First-principles data

Within r²SCAN + SOC, hole transport in orthorhombic B (Pnnm) is found to have a Seebeck coefficient at 600 K (doping 1e+18 per cm³) of 665 μV/K, a Seebeck coefficient at 600 K (doping 1e+19 per cm³) of 468 μV/K, a Seebeck coefficient at 600 K (doping 1e+20 per cm³) of 275 μV/K and a Seebeck coefficient at 600 K (doping 1e+21 per cm³) of 123 μV/K. Hole transport in cubic pyrochlore Y<sub>2</sub>Ge<sub>2</sub>O<sub>7</sub> was studied in HSE06 + SOC, where its Seebeck coefficient at 600 K (doping 1e+18 per cm³) equals 829 μV/K, its Seebeck coefficient at 600 K (doping 1e+19 per cm³) equals 630 μV/K, its Seebeck coefficient at 600 K (doping 1e+20 per cm³) equals 432 μV/K and its Seebeck coefficient at 600 K (doping 1e+21 per cm³) equals 234 μV/K. Within r²SCAN + SOC, hole transport in monoclinic Mg<sub>3</sub>(AsO<sub>4</sub>)<sub>2</sub> (P2<sub>1</sub>/c) (remark: The holes are so heavy that they may hop rather than move in bands, which the calculation assumes) is found to have a Seebeck coefficient at 600 K (doping 1e+18 per cm³) of 866 μV/K, a Seebeck coefficient at 600 K (doping 1e+19 per cm³) of 668 μV/K, a Seebeck coefficient at 600 K (doping 1e+20 per cm³) of 469 μV/K and a Seebeck coefficient at 600 K (doping 1e+21 per cm³) of 269 μV/K. Within HSE06 + SOC, electron transport in rhombohedral InSnTe (R-3m) is found to have a Seebeck coefficient at 600 K (doping 1e+18 per cm³) of -183 μV/K, a Seebeck coefficient at 600 K (doping 1e+19 per cm³) of -105 μV/K and a Seebeck coefficient at 600 K (doping 1e+20 per cm³) of -121 μV/K. Electron transport in monoclinic AgGa(SO<sub>4</sub>)<sub>2</sub> (C2/m) was studied in r²SCAN + SOC, where its Seebeck coefficient at 600 K (doping 1e+18 per cm³) equals -491 μV/K, its Seebeck coefficient at 600 K (doping 1e+19 per cm³) equals -296 μV/K and its Seebeck coefficient at 600 K (doping 1e+20 per cm³) equals -122 μV/K. Hole transport in monoclinic Al<sub>4</sub>(P<sub>2</sub>S<sub>6</sub>)<sub>3</sub> (C2) was studied in HSE06 + SOC, where its Seebeck coefficient at 600 K (doping 1e+18 per cm³) equals 730 μV/K, its Seebeck coefficient at 600 K (doping 1e+19 per cm³) equals 532 μV/K, its Seebeck coefficient at 600 K (doping 1e+20 per cm³) equals 336 μV/K and its Seebeck coefficient at 600 K (doping 1e+21 per cm³) equals 153 μV/K. Within HSE06 + SOC, electron transport in tetragonal Zn<sub>2</sub>SnS<sub>4</sub> (I-42m) is found to have a Seebeck coefficient at 600 K (doping 1e+18 per cm³) of -424 μV/K, a Seebeck coefficient at 600 K (doping 1e+19 per cm³) of -233 μV/K and a Seebeck coefficient at 600 K (doping 1e+20 per cm³) of -86 μV/K. Electron transport in cubic Cs<sub>2</sub>KRhF<sub>6</sub> (Fm-3m) was studied in HSE06 + SOC, where its Seebeck coefficient at 600 K (doping 1e+18 per cm³) equals -777 μV/K, its Seebeck coefficient at 600 K (doping 1e+19 per cm³) equals -578 μV/K, its Seebeck coefficient at 600 K (doping 1e+20 per cm³) equals -380 μV/K and its Seebeck coefficient at 600 K (doping 1e+21 per cm³) equals -183 μV/K. Within r²SCAN + SOC, electron transport in monoclinic ZnGeN<sub>2</sub> (P2<sub>1</sub>/c) is found to have a Seebeck coefficient at 600 K (doping 1e+18 per cm³) of -381 μV/K, a Seebeck coefficient at 600 K (doping 1e+19 per cm³) of -194 μV/K and a Seebeck coefficient at 600 K (doping 1e+20 per cm³) of -62 μV/K. Within r²SCAN+U + SOC, electrons in Na2NiO2 (Cmc21) is found to have a Seebeck coefficient at 600 K (doping 1e+18 per cm³) of -838 μV/K, a Seebeck coefficient at 600 K (doping 1e+19 per cm³) of -640 μV/K, a Seebeck coefficient at 600 K (doping 1e+20 per cm³) of -441 μV/K and a Seebeck coefficient at 600 K (doping 1e+21 per cm³) of -243 μV/K. Hole transport in tetragonal LaTaS<sub>4</sub> (I4<sub>1</sub>/amd) was studied in r²SCAN + SOC, where its Seebeck coefficient at 600 K (doping 1e+18 per cm³) equals 700 μV/K, its Seebeck coefficient at 600 K (doping 1e+19 per cm³) equals 501 μV/K, its Seebeck coefficient at 600 K (doping 1e+20 per cm³) equals 305 μV/K and its Seebeck coefficient at 600 K (doping 1e+21 per cm³) equals 121 μV/K. Within r²SCAN + SOC, hole transport in orthorhombic BaTeF<sub>6</sub> (Fdd2) (remark: The holes are so heavy that they may hop rather than move in bands, which the calculation assumes) is found to have a Seebeck coefficient at 600 K (doping 1e+18 per cm³) of 815 μV/K, a Seebeck coefficient at 600 K (doping 1e+19 per cm³) of 617 μV/K, a Seebeck coefficient at 600 K (doping 1e+20 per cm³) of 418 μV/K and a Seebeck coefficient at 600 K (doping 1e+21 per cm³) of 218 μV/K.